Calculated properties

With r²SCAN-D4/SMD//B3LYP-D4, we obtain for aqueous Si-O scission with HF as the etching species (Si(OH)$_{3}$-OSiF$_{3}$ cluster for SiO$_{2}$) (3 further explicit waters, etchant at 1 mol/L, associative path) (remark: this method missed its lab check) a ΔG(separated reactants → reactant complex) at 25 °C of 8.3 kJ mol⁻¹, a free energy of TS1 with respect to the isolated reactants at 25 °C (Si–F formation with 2 H transfers) of 33.8 kJ mol⁻¹, a G(adduct intermediate) − G(separated reactants) at 25 °C of 12.4 kJ mol⁻¹, a G$_{rel}$ of transition state 2 (H transfer and Si–O bond rupture, 25 °C, zero at the isolated reactants) of 35.6 kJ mol⁻¹ and a G$_{rel}$ of the product complex (25 °C, reference: infinitely separated reactants) of -2.1 kJ mol⁻¹. With r²SCAN+rVV10, we obtain for the reaction HfCl4 → HfCl3* + Cl* at a full inhibitor layer of 1,2,4-triazole (bound by triazole → C2H3N3*; 2.7 per nm²), less one molecule per cell, on clean W(110) surface (1.48 nm² cell) (remark: an unconfirmed saddle) a Hf–Cl distance of the forming or breaking bond in the activated complex of 3.65 Å and a Cl–W distance of the forming or breaking bond in the activated complex of 2.55 Å. With r²SCAN+rVV10//rev-vdW-DF2, we obtain for CHC* dissociation into CH* and C* on the Al-terminated RuAl(100) surface (remark: the same calculation in rev-vdW-DF2 missed its lab check) a transition-state energy relative to the adsorbed reactant of 1.82 eV. Calculations on the reaction Ru(dmpd)2 → C14H21Ru* + H* (by C-H scission; Ru(dmpd)2 = bis(2,4-dimethylpentadienyl)ruthenium) at a full inhibitor layer of bis(dimethylamino)dimethylsilane (bound by SiMe2(NMe2)2 → SiC6H17N2* + ½ H2; 1.9 per nm²) on clean Ru(0001) surface (1.57 nm² cell, gas at 10 Pa) with transition-state theory on r²SCAN+rVV10 (remark: not checked against measurements; a product has no bond to the surface, and might desorb; the inhibitors move aside, over an unknown barrier; with estimated vibrations) yield a log10 of the rate constant of the reverse reaction in s⁻¹ at 250 °C of 5.3. With r²SCAN-D4//ωB97X-D3(BJ), we obtain for the gas-phase dissociative electron attachment e⁻ + GaCl2(OiPr) → GaCl2⁻ + OiPr (remark: not checked against measurements) an E$_{th}$ (thermochemical, 0 K) of 0.57 eV. With ωB97X-D3(BJ), we obtain for gaseous ZnCl2(CO)⁻ (doublet, anion of: carbonyldichlorozinc) a Zn(center)–Cl(ligand) distance of 2.226 Å, a distance between the zinc and carbon atoms of 2.021 Å, an angle between the Zn–C and Zn–Cl bonds of 120 degrees and a Cl–Zn–Cl angle of 119 degrees. Calculations on the gas-phase dissociation Ru(chd)(CO) → Ru(CO) + chd (chd: 1,3-cyclohexadiene) with B2GP-PLYP-D3(BJ)//ωB97X-D3(BJ) (remark: not checked against measurements) yield a ΔE$_{diss}$(0 K) of 2.97 eV. Calculations on the gas-phase reaction MoCl3(OiPr)2 → MoCl2(OiPr)2 + Cl with ωB97M-V//PBE0-D3(BJ) yield a ΔH$_{diss}$(298 K) of the bond of 260.4 kJ mol⁻¹, a free energy change ΔG for the reaction at 298 K, 1 bar of 217 kJ mol⁻¹, a free energy change ΔG for the reaction at 500 K, 1 bar of 188 kJ mol⁻¹ and a free energy change ΔG for the reaction at 700 K, 1 bar of 160 kJ mol⁻¹. Calculations on the gas-phase dissociative ionization e⁻ + Ti(OMe)2 → Ti(OMe)⁺ + OCH3 + 2 e⁻ with r²SCAN-D4//ωB97X-D3(BJ) (remark: not checked against measurements) yield an E$_{th}$ (thermochemical, 0 K) of 10.87 eV. Calculations on Pca2_1 Hf$_{0.5}$Zr$_{0.5}$O$_{2}$:(Ga,Sc) with 6.25% Ga and 6.25% Sc on the cation sublattice and 3.12% charge-compensating V_O on the O sublattice (stress-free, one quasi-random Hf14Zr14Ga2Sc2O62 cell, single domain, axis 1 the long one and 3 along the polarization as counted from fluorite) with GGA-PBEsol (remark: not checked against measurements; a more distorted form of the stress-free polar phase is lower) yield a d33 piezoelectric coefficient of -2.9 pm/V, a d31 piezoelectric coefficient of -4.2 pm/V, a d32 piezoelectric coefficient of -2.5 pm/V, a d15 piezoelectric coefficient of -3.6 pm/V, a d24 piezoelectric coefficient of 8.4 pm/V and a d$_{33}$,f of a substrate-clamped film along the c axis of -4.90 pm/V. With r²SCAN+rVV10, we obtain for pseudomorphic Re/Rh(100) (2 monolayers) a WF of 4.88 eV, a nearest-neighbor distance from the first layer to substrate Rh of 2.68 Å, a mean Bader charge per first-layer atom of 0.30 e, a layer-resolved Hirshfeld spin moment per atom of the top layer, absolute value of 0.00 μ_B and a surface-layer d-band centre with respect to the Fermi level of -0.88 eV. With HSE06 on r²SCAN geometries, we obtain for an H atom (neighbours Zn at 1.65 Å (which has 4 O), Zn at 1.67 Å (3 O); nearest O at 2.68 and 2.70 Å) at an O vacancy holding one H (charge +1; as H on metal; the missing O was bonded to 2 Ga and 1 Zn; nearest metals Zn at 2.2 Å, Ga at 2.2 Å, Ga at 2.4 Å, Zn at 2.8 Å and Ga at 3.2 Å) in amorphous InGaZnO$_{4}$ (remark: such values missed their lab check, which had only other elements; a learned potential made the glass) a ²H quadrupole coupling constant C_Q of 0.075 MHz and an EFG asymmetry parameter η of 0.27.